Computed values

Task: estimate the HSE06, on the structure from r2SCAN+U+rVV10 result for Cu2AlO3 (Pmmn).
Answer: electronic permittivity 6.99

Task: estimate the HSE06, on the structure from r2SCAN result for NdGd3Ge4O14 (R-3m).
Answer: electronic permittivity 4.08

Task: estimate the r2SCANh result for SrHgTi2O6 (P42mc).
Answer: electronic permittivity 5.78, lowest optical vibration at Γ -91 cm⁻¹ and highest vibration at Γ, with the longitudinal shift 798 cm⁻¹

Task: estimate the r²SCAN result for ZnSiO3 (R3c).
Answer: electronic permittivity 3.72, lowest optical vibration at Γ 105 cm⁻¹, highest vibration at Γ, with the longitudinal shift 883 cm⁻¹ and mean frequency of the polar vibrations 137 cm⁻¹

Task: estimate the r2SCANh result for TiSn7O16 (Immm).
Answer: electronic permittivity 4.13, lowest optical vibration at Γ 102 cm⁻¹ and highest vibration at Γ, with the longitudinal shift 789 cm⁻¹

Q: What does r²SCAN give for Ag3In2AlO6 (C2/m)?
A: The electronic permittivity is 5.18, the lowest optical vibration at Γ is 65 cm⁻¹, the highest vibration at Γ, with the longitudinal shift is 684 cm⁻¹ and the mean frequency of the polar vibrations is 379 cm⁻¹.

Q: What does r²SCAN give for NaLi3Be2F8 (Ima2)?
A: The electronic permittivity is 1.89, the lowest optical vibration is 53 cm⁻¹, the highest vibration at Γ, with the longitudinal shift is 969 cm⁻¹ and the polar coupling factor 1/ε∞ − 1/ε0 is 0.451.

Q: What does r2SCANh give for CsRb2Hf3Ge3TaO16 (Cm)?
A: The electronic permittivity is 2.48, the lowest optical vibration at Γ is 13 cm⁻¹ and the highest vibration at Γ, with the longitudinal shift is 896 cm⁻¹.